Within PET-OMat-S (machine-learned potential), BaCaAg2As2 (P-3m1, no. 164) (-0.75% uniaxial strain along [11-20]) is found to have an energy difference ΔE with respect to the unstrained lattice of 0.379 meV/atom and a uniaxial tensile stress (negative in compression) of -0.640 GPa. Within r2SCAN, potassium niobium oxide (KNbO3) (P4mm, no. 99) (+2% biaxial strain in the (110) plane) is found to have an energy difference ΔE with respect to the unstrained lattice of 7.017 meV/atom and an avg. in-plane stress (+ = tension) of 4.463 GPa.